First-principles data

Crystal; Symmetry; Case; Method; E_surf [J/m^2]
Se4TeZn5; No. 119; (118) face; r²SCAN+rVV10; 0.63
In4AsP3; I-42m; (211) surface; r²SCAN+rVV10; 0.93
NbSb3O7; P-1; (011) surface; r²SCAN+rVV10; 0.55
In4SnSe4 (indium tin selenide); No. 205; (111) face; DFT (r2SCAN); 0.46
CdZnSeS; R3m; (10-14) surface; DFT (r2SCAN); 0.60
Fe-Co-Al compound Fe2Co3Al; No. 164; (11-20) face; DFT (r2SCAN); 2.65
L12 Ir3Sc; No. 221; (111) face; DFT (r2SCAN); 2.21
CaO5Si2; No. 55; (021) face; DFT (r2SCAN); 1.01
Mg-Ag compound Mg5Ag; No. 38; (013) face; DFT (r2SCAN); 0.75
YMoN2; P-1; (12-1) surface; DFT (r2SCAN); 1.16
Au2Se4SiSr; No. 23; (001) face; r²SCAN+rVV10; 0.21
Ca-Ag-Zn compound CaAg10Zn2; No. 69; (100) face; DFT (r2SCAN); 0.95
Pd-Cu-Al compound PdCu5Al2; No. 115; (112) face; DFT (r2SCAN); 1.49
Sc3O2N; Immm; (001) surface; DFT (r2SCAN); 1.73
Hf4ZrN5; I4/m; (310) surface; DFT (PBEsol); 1.67
Nb5Te4; I4/m; (530) surface; DFT (r2SCAN); 0.37